DFT results

Within r²SCAN+rVV10, RhPoBr (space group C2/m) is found to have a nearest neighbours (Rh–Br) of 2.64 Å and a nearest neighbours (Rh–Po) of 2.65 Å.

tetragonal MnRuO4 (space group I41md, tetragonal) was studied in DFT (r2SCAN), where its nearest neighbours (Mn–O) equals 1.89 Å and its nearest neighbours (Ru–O) equals 1.93 Å.

orthorhombic neptunium was studied in DFT (r2SCAN), where its nearest neighbours (Np–Np) equals 2.45 Å.

Within DFT (r2SCAN), Sc3AsS2 (space group P-3m1) is found to have a nearest neighbours (Sc–S) of 2.63 Å and a nearest neighbours (Sc–As) of 2.67 Å.

monoclinic GeVSe4 (space group P2/m, monoclinic) was studied in r²SCAN+rVV10, where its nearest neighbours (V–Se) equals 2.50 Å and its nearest neighbours (Ge–Se) equals 2.54 Å.

Within r²SCAN+rVV10, insizwaite (platinum dibismuthide) is found to have a nearest neighbours (Pt–Bi) of 2.78 Å.

Within r²SCAN+rVV10, monoclinic BiSe2 (bismuth diselenide) (space group C2/m, monoclinic) is found to have a nearest neighbours (Se–Se) of 2.42 Å and a nearest neighbours (Bi–Se) of 2.71 Å.

Within r²SCAN+rVV10, monoclinic ZrVS4 (space group C2/m, monoclinic) is found to have a nearest neighbours (V–S) of 2.41 Å and a nearest neighbours (Zr–S) of 2.53 Å.

Ba3Sc4O9 (space group R-3m) was studied in DFT (r2SCAN), where its nearest neighbours (Sc–O) equals 2.06 Å and its nearest neighbours (Ba–O) equals 2.68 Å.

Within DFT (r2SCAN), tetragonal Ba3Lu2O6 (space group I4/mmm, tetragonal) is found to have a nearest neighbours (Lu–O) of 2.06 Å and a nearest neighbours (Ba–O) of 2.57 Å.

Within r²SCAN+rVV10, InAlS3 (space group P21/m) is found to have a nearest neighbours (In–S) of 2.39 Å and a nearest neighbours (Al–S) of 2.41 Å.

Within r²SCAN+rVV10, Si2Te2I (space group P-1) is found to have a nearest neighbours (Si–Si) of 2.34 Å, a nearest neighbours (Si–I) of 2.48 Å and a nearest neighbours (Si–Te) of 2.50 Å.

tetragonal AgIn2PSe2 (space group I-4m2, tetragonal) was studied in r²SCAN+rVV10, where its nearest neighbours (In–P) equals 2.55 Å, its nearest neighbours (In–Se) equals 2.61 Å and its nearest neighbours (Ag–Se) equals 2.63 Å.

Ti3GeC2 (space group P63/mmc) was studied in DFT (r2SCAN), where its nearest neighbours (Ti–C) equals 2.09 Å and its nearest neighbours (Ti–Ge) equals 2.75 Å.

orthorhombic Ga2GeO5 (space group Pnnm, orthorhombic) was studied in DFT (r2SCAN), where its nearest neighbours (Ge–O) equals 1.74 Å and its nearest neighbours (Ga–O) equals 1.89 Å.

Within DFT (r2SCAN), tetragonal BeZnSi2P4 (space group I-4, tetragonal) is found to have a nearest neighbours (Be–P) of 2.20 Å, a nearest neighbours (Si–P) of 2.25 Å and a nearest neighbours (Zn–P) of 2.34 Å.

orthorhombic AIS was studied in DFT (r2SCAN), where its nearest neighbours (In–S) equals 2.47 Å and its nearest neighbours (Ag–S) equals 2.55 Å.

rhombohedral AgBS2 (space group R3c, rhombohedral) was studied in DFT (r2SCAN), where its nearest neighbours (B–S) equals 1.80 Å and its nearest neighbours (Ag–S) equals 2.51 Å.

Within r²SCAN+rVV10, rhombohedral BiSbTe3 (space group R3m, rhombohedral) is found to have a nearest neighbours (Sb–Te) of 3.01 Å and a nearest neighbours (Bi–Te) of 3.05 Å.

monoclinic SiTe (silicon monotelluride) (space group C2, monoclinic) was studied in r²SCAN+rVV10, where its nearest neighbours (Si–Si) equals 2.37 Å and its nearest neighbours (Si–Te) equals 2.53 Å.

Within r²SCAN+rVV10, C2H3BF4LiN (space group P21/c) is found to have a nearest neighbours (C–H) of 1.09 Å, a nearest neighbours (C–N) of 1.15 Å, a nearest neighbours (B–F) of 1.37 Å and a nearest neighbours (Li–F) of 1.86 Å.

monoclinic SnTeS4 (space group P2/m, monoclinic) was studied in r²SCAN+rVV10, where its nearest neighbours (Sn–S) equals 2.58 Å and its nearest neighbours (Te–S) equals 2.67 Å.

Within DFT (r2SCAN), tetragonal Zn3BeSe4 (space group I-42m, tetragonal) is found to have a nearest neighbours (Be–Se) of 2.25 Å and a nearest neighbours (Zn–Se) of 2.44 Å.

Within r²SCAN+rVV10, tetragonal lead monoxide is found to have a nearest neighbours (Pb–O) of 2.32 Å.